First-principles data

Within DFT (r2SCAN), SrIrAgGe [P4/nmm, tetragonal] is found to have a wavelength of the dip in R(λ) of 490 nm and a reflectance at the dip of 38 %.

Within DFT (r2SCAN), AcPaNi2Si2 [P-3m1, trigonal] is found to have a density of states at the Fermi level of 0.31 per eV per atom.

La2AuAl [P21/m] was studied in DFT (r2SCAN), where its volume per atom equals 29 Å^3/atom.

Mn2Ni5Al [Fmmm, orthorhombic] was studied in DFT (r2SCAN), where its volume per atom equals 11 Å^3/atom.